DFT results

baddeleyite-type hafnium(IV) oxide, palladium substituting for hafnium, overall spin moment 2 μB when the defect charge is +2, 1 μB when it is +1; HISS (remark: the host also self-traps holes; such values missed their lab check); vertical photoionization energy (hole release from charge +2): 1.85 eV